Simulation summary

1. TiPt2Zn2 (C2/m): r²SCAN computed Eg 0.00 eV
2. Rh4AuGa3 (P4/mmm): r²SCAN reflectance at 450 nm 49 %, reflectance at 550 nm 53 %, reflectance at 633 nm 54 %, reflectance at 650 nm 54 %
3. Ni4PtW (F-43m, cubic): r²SCAN local magnetic moment on Ni 0.33 μ_B
4. Ce2Cs3S6Tb (C2/m, monoclinic): r²SCAN+rVV10 net moment μ_net not counting the terbium 4f electrons 0.00 μB per formula unit